Computed values

DD-PBE0 on r2SCAN+rVV10 geometries predicts that a (110)-stacked superlattice of perovskite-structured SrZrO3 and BaZrO3 (1 and 1 cation planes in turn, stress-free, space group P42/nmc) (remark: not checked against measurements) has a calculated bandgap of 5.33 eV.
DD-PBE0 on r2SCAN+rVV10 geometries predicts that rock-salt MgO with 1 B for Mg and 1 Li for Mg in 16 formula units (lowest arrangement found, stress-free, space group Cm) (remark: not checked against measurements) has a calculated bandgap of 7.59 eV.
HSE06 on r2SCAN+rVV10 geometries gives polar Pca2₁ HfO2 with cation-site fractions of 3.12% Ba and 3.12% Mo (stress-free, one quasi-random Hf30BaMoO64 cell, uniform polarization reversal with oxygen crossing the cation planes, through Pbcm) a calculated bandgap (at the transition state) of 2.80 eV.
HSE06 on r2SCAN+rVV10 geometries predicts that wurtzite-type AlN containing Zr at 6.25% of cation sites and charge-balancing cation vacancies at 2.08% of cation sites ((0001) film at 0% biaxial strain, one quasi-random Al44Zr3N48 cell, lowest unconstrained path found for polarization reversal in 48 formula units) has a calculated bandgap (at the transition state) of 3.44 eV.
HSE06 on r2SCAN+rVV10 geometries predicts that (Be, Zr)-codoped GaN in the rocksalt structure (4.17% and 4.17% of cation sites, respectively) (stress-free, one quasi-random Ga44Be2Zr2N48 cell) (remark: this method missed its lab check) has a calculated bandgap (counting any defect levels) of 2.07 eV.
r2SCAN+rVV10 predicts that antipolar orthorhombic ZrO2 (Pbca) with 6.25% of the cations replaced by Sc and 3.12% of the anions by H (stress-free, one quasi-random Zr30Sc2O62H2 cell) (remark: not checked against measurements) has a calculated bandgap (counting any defect levels) of 4.25 eV.
DFT-PBEsol gives t-phase HfO2 (P42/nmc) with 6.25% Ba (cation-site basis) and 3.12% compensating O vacancies (O-site basis) (clamped to the polar phase's (001) plane at -2% biaxial strain, in its own lowest orientation, one quasi-random Hf30Ba2O62 cell) (remark: not checked against measurements; the tetragonal cell is distorted, and is tetragonal only on average) a calculated bandgap (counting any defect levels) of 4.11 eV.
HSE06 on r2SCAN+rVV10 geometries predicts that the antipolar Pbca phase of Hf0.25Zr0.75O2 with 3.12% Ge substitution on the cation sublattice (stress-free, one quasi-random Zr24Hf7GeO64 cell) (remark: not checked against measurements) has a calculated bandgap (counting any defect levels) of 5.10 eV.
HSE06 on r2SCAN+rVV10 geometries gives Sr-doped polar orthorhombic Hf0.5Zr0.5O2 (Pca2₁) with Sr on 3.12% of cation sites and charge-compensating vacancies on 1.56% of O sites ((111) film at -1% biaxial strain, one quasi-random Zr16Hf15SrO63 cell, uniform polarization reversal through the tetragonal structure) a calculated bandgap (at the transition state) of 5.30 eV.
HSE06 on r2SCAN+rVV10 geometries gives a heterobilayer of PtSSe over SnS2, stacked AbC BaC, with atomic planes Se, Pt, S from the bottom up in the upper layer (sites lettered from the bottom, anions in capitals, strained to a common lattice) (remark: not checked against measurements) a calculated bandgap of 1.15 eV.
DD-PBE0 on r2SCAN+rVV10 geometries gives a Ruddlesden-Popper Sr5Ti4O13 supercell (2 f.u.) in which Ca replaces 2 of the Sr atoms (lowest arrangement found, stress-free, space group Cc) (remark: not checked against measurements) a calculated bandgap of 3.38 eV.
HSE06 on r2SCAN+rVV10 geometries predicts that polar Pca2₁ Hf0.5Zr0.5O2 with cation-site fractions of 3.12% Ge and 3.12% Ce (stress-free, one quasi-random Hf15Zr15GeCeO64 cell, uniform polarization reversal with the polar and spacer layers swapping roles) (remark: another path to the same state is lower) has a calculated bandgap (at the transition state) of 4.26 eV.